DFT results

CdCaAsBr [Pmm2] (under 1 GPa) was studied in GGA-PBE (remark: doubtful), where its hole effective mass (harmonic mean over directions) equals 1.864 mₑ. PdFeB₂ [I4̄m2] was studied in GGA-PBEsol, where its D(E) averaged from about 0.2 eV below to about 0.2 eV above EF equals 0.627 states/eV per atom, its spin polarization around the Fermi energy equals -70.05 % and its largest single-site spin moment (m_max) equals 0.840 Bohr magnetons. TiVGeSi3 [C2] was studied in SevenNet-l3i5 (machine-learned potential), where its bulk elastic modulus equals 151 GPa. Within RPBE, CuRbO [I4/mmm] (remark: doubtful: it includes the strain energy of another functional's geometry) is found to have a formation energy per atom of -0.93 eV/atom.